formula, space group, method, mean distance from S to its nearest neighbour [Å]
Ge2Bi2S2Te3, "Cm, #8", DFT (PBEsol), 2.409